HSE predicts that a vacancy of Zn in InGaZnO4 [P2/m] (Ga and Zn ordered in rows, charge -1, spin 1/2, about Cs symmetry, nucleus: In with 6 O at 2.14 to 2.21 Å, 3.98 Å from the atom with the most spin) (remark: this charge is never the stable one; the isotropic part lacks core polarization) has a principal ¹¹⁵In hyperfine coupling constant of smallest magnitude of -13.5 MHz, an intermediate-magnitude principal value of the ¹¹⁵In hyperfine tensor of -14.0 MHz and a largest-magnitude principal component of the indium-115 hyperfine interaction of -14.4 MHz.

HSE gives the (N_{O}–N_{O}) defect complex in bixbyite In₂O₃ (charge +3, spin 1/2, about C1 symmetry, nucleus: In with 5 O at 2.09 to 2.20 Å and 1 N at 2.45 Å, 2.45 Å from the atom with the most spin) (remark: the isotropic part lacks core polarization) a principal ¹¹⁵In hyperfine coupling constant of smallest magnitude of 64.8 MHz, an intermediate-magnitude principal value of the ¹¹⁵In hyperfine tensor of 67.1 MHz and a largest-magnitude principal component of the indium-115 hyperfine interaction of 117 MHz.